Calculated properties

With HSE06 on r2SCAN geometries, we obtain for an O atom (bonded to 1 In and 3 Zn; 2.66 Å from the defect) at an O vacancy (charge 0; the missing O was bonded to 1 In and 3 Zn; nearest metals Zn at 1.5 Å, Zn at 1.7 Å, Zn at 1.8 Å, In at 2.3 Å and Zn at 3.3 Å) in amorphous 1:1:4 indium-gallium-zinc oxide (remark: such values missed their lab check; a learned potential made the glass) a ¹⁷O C_Q of -1.68 MHz.
Calculations on an O atom (bonded to 1 In, 1 Ga and 1 Zn; 2.19 Å from the defect) at interstitial H (charge +1; as a hydroxyl; nearest metals Ga at 2.3 Å, Zn at 2.7 Å, In at 2.7 Å, Ga at 2.9 Å and In at 2.9 Å) in amorphous In-Ga-Zn oxide (In:Ga:Zn = 1:3:2) with r2SCAN (remark: such values missed their lab check; a learned potential made the glass) yield a ¹⁷O C_Q of 4.91 MHz and a ηQ of 0.09.
With HSE06 on r2SCAN geometries, we obtain for an O atom (bonded to 1 In, 1 Ga and 1 Zn; to 1 In, 1 Ga and 2 Zn without the defect; 3.30 Å from the defect) at interstitial H (charge +1; as a hydroxyl; nearest metals In at 2.5 Å, Ga at 2.7 Å, In at 2.7 Å, In at 2.9 Å and Ga at 2.9 Å) in amorphous 2:1:2 indium-gallium-zinc oxide (remark: such values missed their lab check; a learned potential made the glass) a ¹⁷O C_Q of 5.07 MHz.
With r2SCAN, we obtain for an O atom (bonded to 1 Ga and 2 Zn; 2.73 Å from the defect) at interstitial H (charge -1; as a hydroxyl; nearest metals Zn at 2.3 Å, Zn at 2.4 Å, In at 2.5 Å, Zn at 2.8 Å and Zn at 3.1 Å) in amorphous In-Ga-Zn oxide (In:Ga:Zn = 1:1:2) (remark: such values missed their lab check; a learned potential made the glass; metals trap two of the electrons, and in HSE06 such forms are almost never as stable as charge +1) a ¹⁷O C_Q of -4.15 MHz and a ηQ of 0.70.
With HSE06 on r2SCAN geometries, we obtain for an O atom (neighbours Ga at 1.88 Å (which has 4 O), Ga at 1.91 Å (4 O), Zn at 2.06 Å (4 O), Zn at 2.40 Å (4 O); 2.29 Å from the defect) at an O vacancy (charge 0; the missing O was bonded to 1 In, 1 Ga and 1 Zn; nearest metals Zn at 2.2 Å, In at 2.2 Å, Ga at 2.6 Å, Zn at 3.2 Å and Zn at 3.3 Å) in low-density amorphous InGaZnO₄ (5.53 g/cm³) (remark: such values missed their lab check; a learned potential made the glass; it may ionize in a larger cell) a ¹⁷O C_Q of 2.86 MHz and a ηQ of 0.13.
Calculations on an O atom (bonded to 3 Ga; 3.32 Å from the defect) at an O vacancy (charge 0; the missing O was bonded to 3 Ga; nearest metals Ga at 1.4 Å, Ga at 1.5 Å, Ga at 2.3 Å, Ga at 3.2 Å and Ga at 3.6 Å) in amorphous Ga2O3 with LAK on r2SCAN geometries (remark: such values missed their lab check; a learned potential made the glass) yield a ¹⁷O C_Q of 3.77 MHz.
Calculations on an O atom (bonded to 1 Ga and 2 Zn; 2.95 Å from the defect) at an O vacancy (charge 0; the missing O was bonded to 1 Ga and 3 Zn; nearest metals Ga at 1.6 Å, Zn at 1.6 Å, Zn at 1.9 Å, Zn at 2.5 Å and Zn at 3.3 Å) in amorphous In-Ga-Zn oxide (In:Ga:Zn = 1:3:6) with HSE06 on r2SCAN geometries (remark: such values missed their lab check; a learned potential made the glass) yield a ¹⁷O C_Q of 4.09 MHz.
Calculations on an O atom (of a hydroxyl; neighbours Zn at 1.97 Å (which has 4 O), Zn at 2.17 Å (5 O), Zn at 2.37 Å (5 O); H at 0.985 Å; 0.98 Å from the defect) at interstitial H (charge -1; as a hydroxyl; nearest metals Zn at 2.3 Å, Zn at 2.4 Å, Zn at 2.5 Å, Zn at 2.7 Å and Zn at 2.9 Å) in amorphous indium zinc oxide with an atomic In:Zn ratio of 1:3 with HSE06 on r2SCAN geometries (remark: such values missed their lab check; a learned potential made the glass; it may ionize in a larger cell; metals trap two of the electrons, and in HSE06 such forms are almost never as stable as charge +1; includes a lasting rearrangement of the glass; the sign means little, as η is near 1) yield a ¹⁷O C_Q of -5.27 MHz and a ηQ of 0.99.
With LAK on r2SCAN geometries, we obtain for an O atom (bonded to 4 In; 3.21 Å from the defect) at an O vacancy holding one H (charge +1; as H on metal; the missing O was bonded to 4 In; nearest metals In at 2.0 Å, In at 2.4 Å, In at 2.5 Å, In at 2.6 Å and In at 3.2 Å) in amorphous indium gallium oxide with an atomic In:Ga ratio of 3:1 (remark: such values missed their lab check; a learned potential made the glass) a ¹⁷O C_Q of 3.39 MHz.
With HSE06 on r2SCAN geometries, we obtain for an O atom (bonded to 3 In and 1 Zn; 3.42 Å from the defect) at interstitial H (charge +1; as a hydroxyl; nearest metals In at 2.5 Å, Zn at 2.6 Å, In at 2.8 Å, In at 2.8 Å and Zn at 2.8 Å) in amorphous 3:1:1 indium-gallium-zinc oxide (remark: such values missed their lab check; a learned potential made the glass; includes a lasting rearrangement of the glass) a ¹⁷O C_Q of 1.93 MHz.
Calculations on an O atom (bonded to 4 In; 3.52 Å from the defect) at interstitial H (charge +1; as a hydroxyl; nearest metals In at 2.5 Å, In at 2.6 Å, In at 2.8 Å, In at 2.9 Å and In at 2.9 Å) in amorphous In-Ga-Zn oxide (In:Ga:Zn = 10:1:1) with HSE06 on r2SCAN geometries (remark: such values missed their lab check; a learned potential made the glass; the structure isn't a minimum in HSE06; includes a lasting rearrangement of the glass) yield a ¹⁷O C_Q of 3.18 MHz.
With r2SCAN, we obtain for an O atom (bonded to 1 In, 2 Ga and 1 Zn; 3.42 Å from the defect) at an O vacancy (charge 0; the missing O was bonded to 2 In and 1 Ga; nearest metals Ga at 1.6 Å, In at 1.8 Å, In at 1.9 Å, In at 3.1 Å and Ga at 3.3 Å) in amorphous In-Ga-Zn oxide (In:Ga:Zn = 4:2:3) (remark: such values missed their lab check; a learned potential made the glass) a ¹⁷O C_Q of 2.12 MHz and a ηQ of 0.75.
Calculations on an O atom (bonded to 2 In and 1 Ga; 3.85 Å from the defect) at an O vacancy (charge 0; the missing O was bonded to 1 Ga and 2 Zn; nearest metals Ga at 1.6 Å, Zn at 1.6 Å, Zn at 2.8 Å, Zn at 3.0 Å and Zn at 3.3 Å) in amorphous In-Ga-Zn oxide (In:Ga:Zn = 2:1:1) with HSE06 on r2SCAN geometries (remark: such values missed their lab check; a learned potential made the glass) yield a ¹⁷O C_Q of 5.31 MHz.
With r2SCAN, we obtain for an O atom (bonded to 1 In and 2 Ga; 3.64 Å from the defect) at an O vacancy (charge 0; the missing O was bonded to 3 In; nearest metals In at 1.8 Å, In at 2.0 Å, In at 2.6 Å, Ga at 3.4 Å and Ga at 4.0 Å) in amorphous 1:2:1 indium-gallium-zinc oxide (remark: such values missed their lab check; a learned potential made the glass; includes a lasting rearrangement of the glass) a ¹⁷O C_Q of 5.11 MHz and a ηQ of 0.82.
With r2SCAN, we obtain for an O atom (bonded to 2 In and 1 Zn; to 1 In, 1 Ga and 1 Zn without the defect; 2.95 Å from the defect) at an O vacancy holding two H (charge +2; as one H on metal and a hydroxyl; the missing O was bonded to 4 In; nearest metals In at 2.0 Å, In at 2.2 Å, In at 2.3 Å, In at 2.5 Å and Ga at 3.5 Å) in amorphous 3:1:2 indium-gallium-zinc oxide (remark: such values missed their lab check; a learned potential made the glass; includes a lasting rearrangement of the glass) a ¹⁷O C_Q of 3.00 MHz and a ηQ of 0.81.
With HSE06 on r2SCAN geometries, we obtain for an O atom (bonded to 2 In and 1 Ga; to 2 In and 2 Ga without the defect; 3.89 Å from the defect) at interstitial H (charge -1; as H on metal; nearest metals Ga at 1.8 Å, In at 2.0 Å, In at 2.7 Å, In at 3.1 Å and In at 3.4 Å) in amorphous In-Ga oxide (In:Ga = 1:1) (remark: such values missed their lab check; a learned potential made the glass; usually not the lowest form at this charge; includes a lasting rearrangement of the glass; the sign means little, as η is near 1) a ¹⁷O C_Q of -3.83 MHz.